Crystal, Space group, Case, Functional, "Shortest Bi–Al separation, defect charge +1 [Å]", off-center displacement of Bi (charge state +1) [Å], "Shortest Bi–Al separation, defect charge 0 [Å]", off-center displacement of Bi (charge state 0) [Å]
cubic InAl3P4, P-43m, "Bi substituting for P (Bi_P), an ordered alloy", HSE06, 2.66, 0.09, 2.62, 0.03